Calculations on SrZn2GeP in I4mm with PBEsol (remark: without LO-TO splitting) yield a top optical phonon of 273 cm-1.
Calculations on lanthanum nickel borocarbide in I4/mmm (on the lattice of LaIr2B2C) with MACE-MPA-0 (machine-learned potential) yield a lowest optical phonon at the zone centre (negative if imaginary) of 87.13 cm⁻¹.